ScIn3S6 (space group I41/amd) | r²SCAN | density 4.07 g/cm³ | energy above competing phases 24 meV/atom | cohesive energy 4.00 eV/atom
Y3HfN4 (space group Cmmm, #65) | r²SCAN | density 7.60 g/cm³ | energy above competing phases 10 meV/atom | cohesive energy 6.70 eV/atom | states at Fermi level 0.14 per eV per atom
Pb2OF2 (space group P42/nmc) | r2SCAN+rVV10 | density 8.35 g/cm³ | energy above competing phases -1 meV/atom | cohesive energy 4.23 eV/atom; vs observed: density 8.16 g/cm³ (single crystal, measured density)
Y12Co6Te (space group Im-3, #204) | r²SCAN | density 5.54 g/cm³ | energy above competing phases 31 meV/atom | cohesive energy 4.43 eV/atom | states at Fermi level 0.57 per eV per atom